Simulation summary

BaCo₄HoO₇ [Cmc2₁] was studied in r2SCAN+U, where its electron effective mass for density of states calculations equals 9.3 mₑ, its conduction band effective density of states Nc at 300 K equals 7.1e+20 cm⁻³, its separation between the lowest conduction band and the next one of the same spin equals 0.00 eV, its mh equals 4.4 mₑ, its mh* (DOS) equals 7.1 mₑ and its effective DOS Nv (T = 300 K) equals 4.7e+20 cm⁻³.